{"compound": "the reaction W(CO)6(g) + 18 HCHO(g) → W(s) + 6 C2H6(g) + 12 CO2(g)", "method": "ωB97M-V with measured sublimation enthalpies", "remark": "this method missed its lab check", "reaction enthalpy at 298 K [eV]": -24.73}
{"compound": "reaction Ru(acac)3(g) + 7/3 BH3(g) → Ru(s) + 7/3 BH2OC(CH3)(CHC(CH3)(O))(g) + 4/3 C2H4(g) + 2/3 CO2(g) + 5/6 H2(g)", "system": "acac: acetylacetonate", "method": "ωB97M-V with measured sublimation enthalpies", "remark": "this method missed its lab check", "reaction enthalpy at 298 K [eV]": -4.57}
{"compound": "reaction 6 Al(N(CH3)2)3(g) + 1/2 [ScCl3]2(g) → Al3Sc(s) + 3 AlCl(g) + 18 CH3NCH2(g) + 9 H2(g)", "method": "CCSD(T) with measured sublimation enthalpies and rev-vdW-DF2's formation energy of the solid", "reaction enthalpy at 298 K [eV]": 29.36}
{"compound": "MoCl₅(g) + 39/4 SiH₂I₂(g) → MoSi₂(s) + 5/4 SiCl₄(g) + 13/2 SiHI₃(g) + 13/2 H₂(g)", "method": "ωB97M-V with measured sublimation enthalpies and rev-vdW-DF2's formation energy of the solid", "remark": "this method missed its lab check", "reaction enthalpy at 298 K [eV]": -6.76}
{"compound": "reaction Ni(EtCp)2(g) + 14 O2(g) → Ni(s) + 14 CO2(g) + 9 H2(g)", "method": "ωB97M(2) with measured sublimation enthalpies", "remark": "the same calculation in ωB97M-V missed its lab check", "reaction enthalpy at 298 K [eV]": -57.44}
{"compound": "the reaction Cu(P(CH3)3)Cp(g) + 15/2 N2O(g) → Cu(s) + P(CH3)3(g) + 5 CO(g) + 15/2 N2(g) + 5/2 H2O(g)", "method": "ωB97M-V with measured sublimation enthalpies", "remark": "this method missed its lab check", "reaction enthalpy at 298 K [eV]": -20.19}
{"compound": "the reaction MoCl5(g) + 5/8 Si2H6(g) → Mo(s) + 5/4 SiCl4(g) + 15/8 H2(g)", "method": "CCSD(T) with measured sublimation enthalpies", "reaction enthalpy at 298 K [eV]": -5.03}
{"compound": "reaction Pt(MeCp)(CH3)3(g) + 10 H2(g) → Pt(s) + 9 CH4(g)", "method": "ωB97M(2) with measured sublimation enthalpies", "remark": "the same calculation in ωB97M-V missed its lab check", "reaction enthalpy at 298 K [eV]": -9.10}